Mn-Co-In compound MnCo2In3 (#123) / HISS (remark: doubtful: it relaxed to a cell whose proportions differ from the given one's by over 8%) / magnetic moment per atom: 1.4 μB/atom
molybdenum cobalt silicide MoCoSi (#216) / r²SCAN / magnetic moment per atom: 0.3 μB/atom
Ta-V-Fe compound Ta2VFe3 (#194) / AM05 / magnetic moment per atom: 0.6 μB/atom
Fe-Pd-Pt-Ni compound Fe3Pd3Pt2Ni2 (#6), +5.4% shear, axes [100] and [010] / GGA-PBEsol / magnetic moment per atom: 1.2 μB/atom
Pt-Co-Cu-Al compound Pt3CoCu6Al2 (#8) / r²SCAN / magnetic moment per atom: 0.2 μB/atom
Cr2Cu2S6Sb (#12), ++− spin pattern / r²SCAN / magnetic moment per atom: 0.1 μB/atom
CNaO5Pu (#194), +3.6% biaxial strain parallel to (11-20) / GGA-PBEsol / magnetic moment per atom: 0.4 μB/atom
F6InSbV (#143), parallel magnetic moments / HSE / magnetic moment per atom: 0.3 μB/atom
Zr-Fe-Ru compound ZrFeRu4 (#216), at the lattice parameters of ZrFeCo4 / GGA-PBEsol / magnetic moment per atom: 0.5 μB/atom
magnesium chromium nickel oxide Mg5CrNi2O8 (#123) / HSE / magnetic moment per atom: 0.5 μB/atom
Ag-Co-Cu compound Ag2Co5Cu (#65) / r²SCAN / magnetic moment per atom: 1.2 μB/atom
Rh4Co5Ni (P-6m2), +3% uniaxial strain along [11-20] / r²SCAN / magnetic moment per atom: 1.3 μB/atom
Ta-Fe-Co-Sn compound Ta3FeCo7Sn (#160), under 3 GPa / SCAN+rVV10 / magnetic moment per atom: 0.8 μB/atom
melilite-type Ge2MnOS6Sr2, spin-polarized, FM / LDA+U / magnetic moment per atom: 0.4 μB/atom
vanadium niobium oxide V2Nb2O7 (#12) / GGA-PBEsol / magnetic moment per atom: 0.4 μB/atom
U-Ag-Cu compound UAgCu4 (#216) / LDA+U (remark: not the ground state) / magnetic moment per atom: 0.2 μB/atom
Ni-Pd-Cd compound NiPd5Cd2 (#139) / WC / magnetic moment per atom: 0.1 μB/atom
Pu-Mg compound PuMg2 (#227) / GGA-PBEsol / magnetic moment per atom: 2.0 μB/atom
Sc3CoPt2 (P4/mmm), at 4 GPa / PBEsol+SOC (remark: doubtful) / magnetic moment per atom: 0.1 μB/atom
manganese cobalt palladium germanide MnCoPd2Ge8 (#107) / GGA-PBEsol (remark: not the ground state) / magnetic moment per atom: 0.1 μB/atom
CrRePt6 (P4/mmm) / LDA (VWN) / magnetic moment per atom: 0.5 μB/atom
strontium cobalt vanadium oxide SrCo3V4O12 (#204) / HSE (remark: doubtful: the run may have ended in a false, metastable or unconverged electronic or spin state) / magnetic moment per atom: 0.3 μB/atom
vanadium cobalt antimonide VCoSb (#216), noncollinear tetrahedral spin configuration / r²SCAN / magnetic moment per atom: 0.0 μB/atom; vs expt.: VCoSb (C1b, F-43m): saturation moment per atom 0.06 μB (annealed at 850 C, weak itinerant ferromagnet, static magnetization)
lanthanum cobalt germanide LaCoGe (#129), -2.25% (001) biaxial strain, out-of-plane dimension fixed / mBEEF / magnetic moment per atom: 0.1 μB/atom
α-MnMoO4-type CrVO4 (C2/m), at 4.5 GPa / PBEsol+SOC / magnetic moment per atom: 0.5 μB/atom
Co3CuN (Pm-3m) / WC / magnetic moment per atom: 0.8 μB/atom
MnWN2 (P63/mmc) / MGGAC / magnetic moment per atom: 0.9 μB/atom
Co-Ni-Al compound Co3NiAl2 (#8), +1.6% biaxial strain parallel to (100) / GGA-PBEsol / magnetic moment per atom: 0.4 μB/atom
Co-Pt-Ni compound CoPt6Ni (#123) / HSE / magnetic moment per atom: 0.5 μB/atom
Ni-Rh-Pd-Ga compound NiRhPdGa (#216) / GGA-PBEsol / magnetic moment per atom: 0.2 μB/atom
Se4Te2V3 (#187) / r²SCAN+D3(BJ) / magnetic moment per atom: 0.3 μB/atom
WAgCoCu (F-43m) / r²SCAN (remark: doubtful) / magnetic moment per atom: 0.4 μB/atom